First-principles data

Within DFT-PBEsol, S2 Se2 Sn1 Zr1 (space group Cm) (-1.5% (010) biaxial strain) is found to have a volume of 24.1 Å³/atom.

Sr2Cu2O5 (strontium copper oxide) (space group Pbam) (uniaxially strained by -2.4% along [100]) was studied in DFT-r2SCAN, where its volume equals 12.1 Å³/atom.